Simulation summary

DFT (PBEsol) predicts that neutral Se_S in Y₂SSe₂ (Immm) (35 atoms per supercell) has a calculated widest gap near the Fermi level of 0.886 eV and a calculated gap between filled and empty levels of 0.886 eV.